With SOGGA11, we obtain for Zr4V4Al3Ga (Amm2, no. 38) a volume per atom of 18 Å³ per atom.